First-principles data

With r2SCAN+rVV10, we obtain for Pd$_2$PtAs$_6$ in P2$_1$/c a volumetric mass density of 8.79 g cm⁻³, an E$_{hull}$ (compound itself excluded from the hull) of 0 meV per atom, a cohesion energy of 4.15 eV atom⁻¹ and a N(E$_F$) of 0.03 per eV per atom.